compound, system, functional, remark, isotropic hyperfine coupling constant of ¹⁷⁷Hf [MHz], ¹⁷⁷Hf anisotropic hyperfine parameter b (A∥ = a + 2b) [MHz]
m-HfO₂, "nearest-neighbor Y_Hf–Ti_Hf pair, charge 0, spin 1/2, about C1 symmetry, nucleus: Hf with 7 O at 2.01 to 2.28 Å, 2.16 Å from the atom with the most spin", DD-PBE0 on HSE06 geometries, "a lower, rearranged state exists; the isotropic part lacks core polarization", -13.0, 0.59